interstitial F at the tetragonal WSi₂(110)/N-terminated TiN(111) interface, one solute atom per 0.71 nm², matched at 4:9 surface cells, rotated by 0.2°, TiN strained by 1.2% and 0.4%; DFT (r2SCAN) (remark: this method missed its lab check; an idealized interface, with no sites tried inside the TiN); Rice-Wang change in the work of separation per solute atom (negative if embrittling) (solute on the WSi2 fracture surface): -1.78 eV; change in the work of separation per area (solute on the WSi2 fracture surface): -0.40 J/m²
Ag solute at the Σ13 (510)/[001] symmetrical tilt grain boundary of bcc Mo, one solute atom per 0.76 nm²; RPBE (remark: only its sign in r2SCAN was checked against measurements); Rice-Wang change in the work of separation per solute atom (negative if embrittling) (solute at its most stable site on either fracture surface): -1.49 eV
Si impurity at the Σ9 (114)[11̄0] symmetric tilt grain boundary in face-centered cubic Rh, one solute atom per 1.23 nm²; RPBE (remark: only its sign in r2SCAN was checked against measurements; the fracture surfaces are metastable); Rice-Wang change in the work of separation per solute atom (negative if embrittling) (solute left where the cleavage finds it): -0.37 eV
interstitial F at the (101) twin boundary in MnP-type NiSi, one solute atom per 1.01 nm²; RPBE (remark: not checked against measurements; the fracture surfaces are metastable); Rice-Wang change in the work of separation per solute atom (negative if embrittling) (solute left where the cleavage finds it): -2.68 eV
Ti on the Sc site at the Σ11 (113)[11̄0] symmetric tilt grain boundary in L1_2 Al₃Sc, one solute atom per 1.11 nm²; DFT (PBEsol) (remark: not checked against measurements); Rice-Wang change in the work of separation per solute atom (negative if embrittling) (solute at its most stable site on either fracture surface): 0.05 eV
W impurity at the Σ9 (221)[11̄0] symmetric tilt grain boundary in face-centered cubic Cu, one solute atom per 0.77 nm²; DFT (PBEsol) (remark: only its sign in r2SCAN was checked against measurements); Rice-Wang change in the work of separation per solute atom (negative if embrittling) (solute at its most stable site on either fracture surface): 0.00 eV
Zr substituting for Ni at the Σ3 (112)[1-10] symmetric tilt grain boundary in CsCl-type NiAl, one solute atom per 0.80 nm²; DFT (r2SCAN) (remark: not checked against measurements); Rice-Wang change in the work of separation per solute atom (negative if embrittling) (solute at its most stable site on either fracture surface): -1.66 eV; change in the work of separation per area (solute at its most stable site on either fracture surface): -0.33 J/m²; free-surface segregation energy from a substitutional site in bulk NiAl (negative if bound) (solute at its most stable site on either fracture surface): -2.62 eV
Mg at the Cu(111)/β-Si₃N₄(0001) coincidence interface, one solute atom per 0.50 nm², matched at 9:1 surface cells, rotated by 0°, Si3N4 strained by -0.3% and -0.3%; RPBE (remark: the same calculation in r2SCAN missed its lab check; an idealized interface, with no sites tried inside the Si3N4; the conductor would break within itself first; the fracture surfaces are metastable); Rice-Wang change in the work of separation per solute atom (negative if embrittling) (solute on the Cu fracture surface): 0.28 eV
Si substituting for Cu at the (112)[1-10] symmetric tilt grain boundary in θ-CuAl2, one solute atom per 0.83 nm²; RPBE (remark: not checked against measurements; the fracture surfaces are metastable); Rice-Wang change in the work of separation per solute atom (negative if embrittling) (solute left where the cleavage finds it): -0.38 eV
B substituting for Si at the Σ11 (113)[1-10] symmetric tilt grain boundary in fluorite CoSi2, one solute atom per 0.94 nm²; RPBE (remark: not checked against measurements; the fracture surfaces are metastable); Rice-Wang change in the work of separation per solute atom (negative if embrittling) (solute left where the cleavage finds it): 0.61 eV
Al-doped Rh(111)/bcc Ta(110) coincidence interface, one solute atom per 0.75 nm², matched at 6:5 surface cells, rotated by 19.5°, Ta strained by -0.4% and -2.4%; DFT (r2SCAN) (remark: this method missed its lab check; an idealized interface, with no sites tried inside the Ta; the host has moments that may be an artifact; the conductor would break within itself first); Rice-Wang change in the work of separation per solute atom (negative if embrittling) (solute on the Rh fracture surface): -0.20 eV; change in the work of separation per area (solute on the Rh fracture surface): -0.04 J/m²
C segregant at the Σ3 (111)[11̄0] STGB in bcc W, one solute atom per 0.70 nm²; DFT (PBEsol) (remark: only its sign in r2SCAN was checked against measurements); Rice-Wang change in the work of separation per solute atom (negative if embrittling) (solute at its most stable site on either fracture surface): 1.20 eV